Calculated properties

* thermal ALD of Ir on Ir(111) from Ir(hfac)(CO)2, then B2H6, doses: 10 Pa for 2 s then 100 Pa for 10 s, with 5 s purges, hfac: hexafluoroacetylacetonate: a mean-field microkinetic model on r2SCAN+rVV10//rev-vdW-DF2 (worse than guessing on published processes) (remark: this model missed its lab check; the model has no sink for the precursor's carbon, so any that stays limits growth; saturation is unsure, as dense layers rebuild the surface; no growth of Ir, with solid B favoured; that may be false, as this functional puts deposition too far uphill) net Ir atom uptake per ALD cycle at 400 °C 0.00 atoms/nm²